Computed values

| crystal | space group | case | method | remark | volume [Å³/atom] |
|---|---|---|---|---|---|
| PbSnAu2Ag2O4 | C2 | - | MACE-MPA-0 (machine-learned potential) | - | 18.1 |
| AlZn2PdLa | Imm2 | - | PET-OMat-S (machine-learned potential) | - | 20.1 |
| Sn8CoFe3 | P422 | - | HSE06 | doubtful: the cell isn't fully relaxed | 20.2 |
| PtAu | R-3m | - | PET-OMAD-S (machine-learned potential) | - | 15.9 |
| GaIn6As3Sb4 | Cm | - | PBEsol | - | 30.8 |
| CuFr5O2Te | P4/mmm | -3% biaxial strain in the (110) plane | PET-MAD-S 1.6 (machine-learned potential) | - | 37.9 |
| GaAlAsSb | P3m1 | - | LDA | - | 25.3 |
| Hg2CdMgS4 | Pm | - | LDA | - | 23.7 |